Calculations on ordered PtIn0.75Ga0.25 (space group I4/mmm) with DFT-LDA yield a density of states within about 0.2 eV of the Fermi level of 0.389 states/eV per atom. With BEEF-vdW, we obtain for fluorite-type Sn2Pt (applied [110]–[001] shear of +2.25%) a density of states within about 0.2 eV of the Fermi level of 0.380 states/eV per atom, a mean Fermi velocity of 8.855 10⁵ m/s, an energy relative to the unstrained cell of 1.002 meV/atom and a shear stress of 0.564 GPa. With AM05, we obtain for AlNi4Zr5 (space group P4/m) ([110] axis strained uniaxially by +1.6%) a density of states within about 0.2 eV of the Fermi level of 0.709 states/eV per atom. Calculations on NaCl-type ZnSe (P = 2 GPa) with DFT (PBEsol) yield a density of states within about 0.2 eV of the Fermi level of 0.341 states/eV per atom and a mean Fermi velocity of 5.012 10⁵ m/s. With WC, we obtain for NbTi2Sb (space group Ama2) (-0.75% equibiaxial strain in (001)) a density of states within about 0.2 eV of the Fermi level of 1.384 states/eV per atom. With rMS-RPBEl, we obtain for Al3Ru4Nb (space group Cmmm) (-1.6% equibiaxial strain in (100)) a density of states within about 0.2 eV of the Fermi level of 0.425 states/eV per atom. With DFT (r2SCAN), we obtain for Al4Ni2RuMn (space group P4/mmm) a density of states within about 0.2 eV of the Fermi level of 0.437 states/eV per atom, a spin polarisation near the Fermi level of 2.46 % and a largest spin moment on one atom of 3.162 μB. Calculations on NiFeLa2O6 (space group R-3) with DFT (PBEsol) yield a density of states within about 0.2 eV of the Fermi level of 0.479 states/eV per atom and a spin polarisation near the Fermi level of -91.27 %.